Simulation summary

When gaseous Te(OH)2 (name: dihydroxotellurium) is calculated with binary-encounter-Bethe (BEB) theory on Hartree-Fock orbitals with an ωB97M-V threshold (remark: not checked against measurements), the total electron-impact ionization cross section at 70 eV is 7.99 Å², the total electron-impact ionization cross section at 100 eV is 7.79 Å², the total electron-impact ionization cross section at 200 eV is 6.25 Å², the total electron-impact ionization cross section at 500 eV is 3.72 Å² and the total electron-impact ionization cross section at 1000 eV is 2.27 Å².

We ran r2SCAN-D4//ωB97X-D3(BJ) on the gas-phase dissociative electron attachment e⁻ + GeH2Me2 → GeH2Me + CH3⁻ (remark: not checked against measurements) and found that its thermochemical threshold energy at 0 K is 3.23 eV.

When CaBe2Ge2 (space group P4/nmm) (crystal structure from r2SCAN) is calculated with r2SCAN with spin–orbit coupling, the product ρλ of resistivity and mean free path (constant mean free path, along a) is 15.1 ×10⁻¹⁶ Ω m², the product ρλ of resistivity and mean free path (constant mean free path, along c) is 133 ×10⁻¹⁶ Ω m² and the product ρλ of resistivity and mean free path (constant mean free path, from the conductivity's mean over directions) is 21.4 ×10⁻¹⁶ Ω m².

When a Ga atom (bonded to 4 O; 3.38 Å from the defect) at an O vacancy (charge +2; the missing O was bonded to 1 In and 3 Zn; nearest metals Zn at 1.9 Å, Zn at 2.1 Å, In at 2.6 Å, Zn at 2.9 Å and Ga at 3.3 Å) in a-InGaZnO4 (cooling rate 270 K/ps) is calculated with r²SCAN (remark: not checked against measurements; a learned potential made the glass; includes a lasting rearrangement of the glass; without the cell's charged background, about 0.2 eV higher per unit of positive charge; with the core hole its sign may differ), the initial-state Ga 1s binding-energy shift (relative to its element's mean in the defect-free film) is -0.53 eV and the initial-state Ga 1s binding-energy shift (relative to the same atom without the defect) is -0.44 eV.

When a regular Si-O bond near the interface of nitrided SiO2 on 4H-SiC(11-20) (0.7 Å into the amorphous SiO2 from interface 1, total charge 0, reaction: Si-O + H2O → Si-OH + H-O) is calculated with RPBE + transition-state theory with a kT/h prefactor (remark: one path at one site in one model; may include a change elsewhere in the stack; not checked against measurements), the log10 of the zero-point-corrected forward rate per second (at 125 °C) is 1.9, the log10 of the zero-point-corrected forward rate per second (at 400 °C) is 6.6, the log10 of the zero-point-corrected reverse rate per second (at 125 °C) is 11.0 and the log10 of the zero-point-corrected reverse rate per second (at 400 °C) is 12.0.

When one Cl atom captured by the Al monovacancy in ScAl (space group Pm-3m) is calculated with RPBE on rescaled r2SCAN geometries (remark: not checked against measurements), the log10 of the vacancies per host atom needed to trap half of the Cl (100 °C) is -28.0, the log10 of the vacancies per host atom needed to trap half of the Cl (400 °C) is -15.9 and the log10 of the vacancies per host atom needed to trap half of the Cl (800 °C) is -10.3.

When Al(N(CH3)2) adsorbed on Mo(111) is calculated with optB88-vdW//rev-vdW-DF2 (remark: the same calculation in rev-vdW-DF2 missed its lab check), the formation energy (against Al(s), CH4(g), NH3(g) and H2(g)) is -0.88 eV.

We ran rev-vdW-DF2//r2SCAN+rVV10 on the reaction [C4H7O2]* + MoO2Cl2 → Cl* + [C4H7O2]MoO2Cl at a full inhibitor layer of butanoic acid (bound by nPrCOOH + OH* → C4H7O2* + H2O; 3.4 per nm²) on amorphous SiO2 with 4.1 OH per nm² (1.45 nm² cell) (remark: not checked against measurements; one patch of a glass that a learned potential made; the slab has a lower form) and found that its transition-state energy (relative to the separated reactants) is 1.19 eV, its activation barrier (from the adsorbed state) is 1.82 eV, its reaction energy (from the separated reactants to the adsorbed products) is -0.34 eV and its reaction energy (from the separated reactants to the separated products) is 0.52 eV.

We ran r2SCAN ΔSCF on an O atom (bonded to 1 Ti at 1.96 Å and 2 Hf at 2.09 to 2.24 Å; 2.3 Å from the defect's centre; 2.1 Å into the amorphous HfO2 from the electrode's outer plane) at an O vacancy (2.1 Å into the amorphous HfO2 from the electrode's outer plane) in a stack of amorphous HfO2 between TiN(001) electrodes with 5.2 more O per nm² (remark: atoms' shifts narrowly missed their lab check; one small model of the interface; the stack has a lower, rebuilt form) and found that its core-level O 1s binding-energy shift (relative to the same atom without the defect) is 0.39 eV.

When fcc Ir Σ7 (321)[-111] symmetrical tilt boundary containing P (0.83 nm² per solute atom) is calculated with r²SCAN (remark: this method missed its lab check), the segregation energy from a substitutional site in bulk Ir (negative if bound) (most stable site) is -2.00 eV.

We ran r2SCAN-D4//PBE0-D3(BJ) on the gas-phase reaction SnMe3(acac) → SnMe3 + acac (acac: acetylacetonato) (remark: not checked against measurements) and found that its bond dissociation enthalpy at 298 K is 308.2 kJ/mol.

When a 6-atom Pd cluster on Ru(0001), with a quarter layer of O in hcp hollows (2×2) is calculated with r2SCAN+rVV10 (remark: the slab's magnetism may be an artefact; this method missed its lab check; reactions weren't searched for, so a lower one may exist), the energy of a form that breaks surface bonds, relative to the lowest intact form is -0.86 eV.

We ran r2SCAN+rVV10 on the etch step *AlF + HF(g) → *AlF-F + H (on 1 O) (HF splitting its H-F bond) on non-crystalline Al2O3 bearing 7.2 fluorine atoms per nm² (at a site with one Al that starts bonded to F at 1.78, O at 1.80, O at 1.88, O at 1.88 and O at 1.88 Å, 1.11 nm² cell) (remark: a surface atom is also pulled from its site; one patch of a glass that a learned potential made; one site of one small amorphous model; the surface is metastable, as it has a lower form; charges from the smooth valence density) and found that its total Bader charge of the atoms that came from the gas (with the products adsorbed) is -0.18 e.

We ran harmonic transition-state theory on optB88-vdW//rev-vdW-DF2 on the reaction SiClN(C(CH3)(NCH3))(CH3)* → SiN(C(CH3)(NCH3))(CH3)* + Cl* on Co/Si-terminated CoSi(100) (remark: the same calculation in rev-vdW-DF2 missed its lab check on barriers) and found that its log10 of the forward rate constant in s⁻¹ (200 °C) is 10.5, its log10 of the forward rate constant in s⁻¹ (300 °C) is 11.0, its log10 of the forward rate constant in s⁻¹ (400 °C) is 11.3 and its log10 of the backward rate constant in s⁻¹ (300 °C, per site at unit coverages) is 13.1.

When AlN (space group P63mc) (wurtzite structure, in shear on (10-11) along [-12-10], other stresses relaxed) is calculated with r²SCAN, the strain energy (at 1.4% shear strain) is 0.8 meV/atom, the strain energy (at 3.5% shear strain) is 5.3 meV/atom, the strain energy (at 7% shear strain) is 20.9 meV/atom, the strain energy (at 10.5% shear strain) is 46.4 meV/atom, the strain energy (at 14% shear strain) is 80.8 meV/atom and the strain energy (at 17.5% shear strain) is 123.1 meV/atom.

When aqueous [Ca(C6H4O2)(H2O)6] (capped octahedral, singlet, ligand bound by 1 phenolic O; ligand, in any protonation state: catecholate) is calculated with B3LYP-D4/C-PCM with no outer waters, the O-H bond length of the most positive H is 0.970 Å, the zero-point energy is 598.9 kJ/mol and the coordination number of Ca is 7.